Within r2SCAN meta-GGA, famatinite Cu$_3$SbS$_4$ (uniaxial [100] strain of +2%, laterally clamped) is found to have a lowest optical-branch frequency at the BZ center (negative for an imaginary mode) of 73.22 cm-1.
Within HSE06 hybrid DFT, monoclinic In$_2$SnBi$_2$ [C2/m] (ε$_{biax}$ = -0.5% in the (100) plane) (remark: doubtful) is found to have a D(E) averaged from about 0.2 eV below to about 0.2 eV above E$_F$ of 0.402 states/eV per atom.
Within HSE03, trigonal Sc$_2$O$_2$Se [P-3m1] is found to have a calculated direct band gap of 2.732 eV.
Within r2SCAN meta-GGA, triclinic In$_2$AlGaSe$_4$ [P1] (remark: without LO-TO splitting) is found to have a highest-frequency Γ mode without LO–TO splitting of 376 cm-1.
rhombohedral BaPdCdGa [R3m] (-2% uniaxial strain parallel to [0001]) was studied in r2SCAN meta-GGA, where its D(E) averaged from about 0.2 eV below to about 0.2 eV above E$_F$ equals 0.579 states/eV per atom, its average electron speed at the Fermi level equals 4.958 10⁵ m/s, its strain energy per atom equals 1.516 meV atom⁻¹ and its stress along the uniaxial loading direction (positive for tension) equals -0.861 GPa.
Within HSE06 hybrid DFT, rhombohedral VGaO$_2$ [R-3m] (remark: doubtful: the cells may be in different spin or electronic states, so their differences needn't come from the stated change) is found to have a cell volume per atom of 11 Å3/atom.
Within DFT (PBEsol), monoclinic YAgTe$_2$ [P2/m] is found to have an electron effective mass of 0.27 m₀.
Within DFT (PBEsol), orthorhombic HfSn$_3$Zr$_4$N$_2$ [Fmmm] is found to have a cell volume per atom of 19 Å3/atom.
tetragonal LaScAs [P4/nmm] was studied in DFT (PBEsol) (remark: without LO-TO splitting), where its highest-frequency Γ mode without LO–TO splitting equals 269 cm-1.
Within SOGGA11, tetragonal B$_2$NP [I-42d] (ε$_{biax}$ = -3.6% in the (001) plane) is found to have a cell volume per atom of 8 Å3/atom.
L12-ordered CoPt$_3$ was studied in r2SCAN meta-GGA (remark: doubtful), where its D(E) averaged from about 0.2 eV below to about 0.2 eV above E$_F$ equals 0.747 states/eV per atom, its average electron speed at the Fermi level equals 4.143 10⁵ m/s and its spin polarisation in the vicinity of the Fermi level equals -14.82 %.
Within DFT (PBEsol), YHfPt4Zn2 [P-6m2] is found to have a formation energy from the elements of -0.9 eV atom⁻¹.
orthorhombic GaAl$_3$Sb$_3$As [Pmm2] (+1.5% biaxial (100) strain at constant perpendicular cell length) was studied in PBE0-1/3, where its calculated direct band gap equals 2.263 eV, its strain energy per atom equals 5.763 meV atom⁻¹ and its average in-plane stress (σ$_{xx}$ + σ$_{yy}$)/2 (tensile > 0) equals 2.183 GPa.
Within DFT (PBEsol), trigonal ordered Ba$_{0.25}$Sr$_{0.75}$Al$_2$ [P3m1] (in the unit cell of BaCa$_3$Al$_8$) is found to have an e-ph resistivity at room temperature (I ∥ ab) of 26.12 micro-ohm cm, a phonon-induced electrical resistivity in the c direction at room temperature of 38.34 micro-ohm cm, an electron-phonon coupling constant λ of 0.410 and an electron mean free path (EMFP) at room temperature of 6.470 nm.
rhombohedral Co$_3$IrGeSi$_3$ [R3] was studied in PET-OMat-S (machine-learned potential), where its incompressibility equals 201 GPa.
Within rSCAN, tetragonal Mg$_2$PbZnSe$_4$ [I-42m] (remark: doubtful: it includes the strain energy of another functional's geometry) is found to have a formation energy from the elements of -1.0 eV atom⁻¹.